Compound  Case  Method  Remark  Result
ligand exchange [Ru(OH)4(H2O)2] + C2H8O7P2 → [Ru(C2H5O7P2)(OH)(H2O)2] + 3 H2O in water  ligand, in any protonation state: 1-hydroxyethane-1,1-diphosphonate  PBE0-D3(BJ)/SMD//B3LYP-D4 with no outer waters  not checked against measurements, and ωB97M-V/SMD's mean absolute error on binding constants is 9.3 log units  log10 of the equilibrium constant at 25 °C 18.6
ligand exchange [Ti(OH)4(H2O)2] + C6H15NO3 → [Ti(C6H13NO3)(OH)2] + 4 H2O in water  ligand, in any protonation state: triethanolamine  ωB97M-V/SMD//B3LYP-D4 with 12 explicit outer waters plus a DLPNO-CCSD(T) correction found without them  not checked against measurements, and ωB97M-V/SMD's mean absolute error on binding constants is 2.5 log units  log10 of the equilibrium constant at 25 °C 14.5
the aqueous equilibrium [Zr(OH)4(H2O)2] + C3H7NO2 ⇌ [Zr(C3H7NO2)(OH)4(H2O)] + H2O  ligand, in any protonation state: β-alaninate  ωB97M-V/SMD//B3LYP-D4 with 12 explicit outer waters plus a DLPNO-CCSD(T) correction found without them  not checked against measurements, and ωB97M-V/SMD's mean absolute error on binding constants is 2.5 log units  log10 of the equilibrium constant at 25 °C 4.1
ligand exchange [Sn(C3H2O4)(OH)2(H2O)2] + C3H4O4 → [Sn(C3H2O4)2(H2O)2] + 2 H2O in water  ligand, in any protonation state: malonate  PBE0-D3(BJ)/SMD//B3LYP-D4 with no outer waters  not checked against measurements, and ωB97M-V/SMD's mean absolute error on binding constants is 9.3 log units  log10 of the equilibrium constant at 25 °C 1.8
the aqueous equilibrium [Hf(OH)4(H2O)2] + C7H6O3 ⇌ [Hf(C7H4O3)(OH)2(H2O)3] + H2O  ligand, in any protonation state: salicylate  ωB97M-V/SMD//B3LYP-D4 with 12 explicit outer waters  not checked against measurements, and ωB97M-V/SMD's mean absolute error on binding constants is 2.5 log units  log10 of the equilibrium constant at 25 °C 6.7; standard Gibbs energy of reaction at 25 °C -38.5 kJ/mol
aqueous ligand substitution [Hf(OH)4(H2O)2] + C6H6O3 → [Hf(C6H5O3)(OH)3(H2O)2] + H2O  ligand, in any protonation state: maltolate  r2SCAN-D4/SMD//B3LYP-D4 with 12 explicit outer waters  not checked against measurements, and ωB97M-V/SMD's mean absolute error on binding constants is 2.5 log units  log10 of the equilibrium constant at 25 °C 9.8
the aqueous equilibrium [MoO2(C2H2O4)(C2O4)(OH)]⁻ + C2H2O4 ⇌ [MoO2(C2HO4)(C2H2O4)(C2O4)]⁻ + H2O  ligand, in any protonation state: oxalate  r2SCAN-D4/SMD//B3LYP-D4 with 12 explicit outer waters  not checked against measurements, and ωB97M-V/SMD's mean absolute error on binding constants is 2.5 log units  log10 of the equilibrium constant at 25 °C -3.4
aqueous ligand substitution [TeF2(OH)2] + HF → [TeF3(OH)] + H2O  -  LC-ωPBE-D3(BJ)/SMD//B3LYP-D4 with no outer waters  not checked against measurements, and ωB97M-V/SMD's mean absolute error on binding constants is 9.3 log units  log10 of the equilibrium constant at 25 °C 1.2
ligand exchange [TaO(OH)3(H2O)2] + C7H6O3 → [Ta(C7H4O3)(OH)3(H2O)] + 2 H2O in water  ligand, in any protonation state: salicylate  DLPNO-CCSD(T)/CBS//B3LYP-D4 plus ωB97M-V/SMD solvation with no outer waters  not checked against measurements, and ωB97M-V/SMD's mean absolute error on binding constants is 9.3 log units  log10 of the equilibrium constant at 25 °C 5.5